Computed values

| Formula | Case | Method | Remark | E_seg at the most stable site (reference: most stable site in bulk Ir, negative = bound) [eV] |
|---|---|---|---|---|
| fcc Ir Σ9 (114)[1-10] symmetrical tilt grain boundary containing W | solute coverage of 0.8 nm⁻² | DFT (r2SCAN) | this method missed its lab check; a lower structure may exist | -0.36 |